Simulation summary

compound; symmetry; case; theory; remark; result
La₃NiSn (101̄0) surface; P6₃/mmc; slab thickness = 12.8 Å; DFT-PBEsol; -; work function 3.1 eV
Li₂HfBr₆; P3̄1m; neutral V_{Br} defect, 27-atom cell, μi = μi(pure element); optB88-vdW; doubtful: it includes the strain energy of another functional's geometry; defect formation energy 4.2 eV
Zr₂SSeTe₂; Pm; atomically thin sheet, 1-layer; rVV10; -; work function 4.9 eV
Zr₂TiNb₂N₅; I4mm; O_{N} defect (next to 2 Nb and 4 Zr), 1 of 25 replaced; DFT-PBEsol; doubtful; substitution energy -1.6 eV
Ag₄Hg₂Ge₂PS₇; C2; mid pair; DFT-HSE06; doubtful; calculated widest gap near the Fermi level 0.568 eV
cubic zinc telluride; -; P_{Zn} defect, 1 of 16 replaced; DFT-HSE06; -; substitution energy 4.3 eV
akimotoite (magnesium metasilicate); R3̄; Ir_{Mg} defect, 1 of 14 replaced; BLYP; doubtful: it includes the strain energy of another functional's geometry; substitution energy 8.3 eV
YScAgCu (110) surface; P4mm; slab thickness = 9.5 Å; DFT-r2SCAN; -; surface energy 1.1 J/m2